We ran PBE on CdS$_{8}$Zn$_{7}$ (space group P3m1) (shear strain of +5.4% between the [0001] and [1$\bar{1}$00] directions) (remark: without LO-TO splitting) and found that its highest zone-center phonon frequency is 329 cm⁻¹.

When HfN$_{2}$V (space group P$\bar{6}$m2) is calculated with PET-OMat-S (machine-learned potential) (remark: without LO-TO splitting), the highest zone-center phonon frequency is 664 cm⁻¹.

We ran GFN1-xTB (tight binding) on PbSi5C6 (space group P31m) (remark: without LO-TO splitting) and found that its highest zone-center phonon frequency is 803 cm⁻¹.

We ran rev-vdW-DF2 on HfTe$_{2}$ (hafnium ditelluride) (space group P6$_{3}$/mmc) (remark: without LO-TO splitting) and found that its highest zone-center phonon frequency is 183 cm⁻¹.